DFT results

La2Rh3Ge (R-3m), -1.5% biaxial strain in the (0001) plane by LAK -> computed band gap 0.00 eV
Pd7Hg (Fm-3m) by r²SCAN+SOC -> computed band gap 0.00 eV
ordered Sn<sub>0.5</sub>Ge<sub>0.5</sub>Se<sub>0.5</sub>Te<sub>0.5</sub> (No. 11), +1% uniaxial strain along [010] by DFT-LDA -> energy relative to the unstrained cell 0.493 meV/atom, uniaxial stress, positive in tension 0.593 GPa
GaAl<sub>2</sub>N<sub>3</sub> (No. 156), -3% uniaxial strain along [0001] by r²SCAN -> lattice constant a 3.137 Å, lattice constant c 7.417 Å, density 4.353 g/cm³, mean distance to the nearest neighbour 1.875 Å, shortest distance from Ga to its first shell of neighbours 1.921 Å, longest distance from Ga to its first shell of neighbours 1.930 Å
Ca<sub>2</sub>PtPd (No. 123) by PET-OMat-S (machine-learned potential) -> shear modulus (Hill average) 23.47 GPa, Young's modulus (Hill average) 62.59 GPa, elastic constant C11 93.35 GPa, elastic constant C12 57.89 GPa, elastic constant C13 49.06 GPa, elastic constant C33 73.64 GPa
Sc4PdAg (Cmmm) by r²SCAN -> density of states within about 0.2 eV of the Fermi level 1.503 states/eV per atom
In2Ga2As3Sb (P3m1) by PET-OMAD-S (machine-learned potential) -> lowest optical phonon at the zone centre (negative if imaginary) 29.19 cm⁻¹
Fe<sub>2</sub>Pd<sub>4</sub>CuPt (No. 65), at 16 GPa by PBEsol+SOC -> density of states within about 0.2 eV of the Fermi level 0.677 states/eV per atom, largest spin moment on one atom 3.112 μB, largest orbital moment on one atom, in size 0.086 μB
Pd<sub>3</sub>Al (No. 166) by SCAN -> density of states within about 0.4 eV of the Fermi level 0.710 states/eV per atom
BaCu<sub>2</sub> (No. 191) by HSE -> volume 25.8 Å³/atom
zinc blende HgS, -0.5% uniaxial strain along [001] by BLYP -> energy relative to the unstrained cell 0.047 meV/atom, uniaxial stress, positive in tension -0.098 GPa
RbCdIrBr<sub>6</sub> (No. 149) by HSE -> computed band gap 3.41 eV
ordered Ta<sub>3</sub>Mo<sub>0.5</sub>W<sub>1.5</sub> (No. 38) by optB88-vdW (remark: doubtful: it includes the strain energy of another functional's geometry) -> energy of formation -0.11 eV/atom
PtTeO3 (P21/m) by mTASK -> hole mass (harmonic mean over directions) 1.872 m_e
LaLuO<sub>3</sub> (No. 62), +2% uniaxial strain along [100], other dimensions held by HSE -> computed smallest direct gap 6.248 eV; vs lab value: unstrained LaLuO3 (perovskite, Pnma): optical gap 5.6 eV
K<sub>3</sub>Bi<sub>3</sub>TeS<sub>2</sub>Se<sub>3</sub> (No. 8) by r²SCAN -> static permittivity 46.9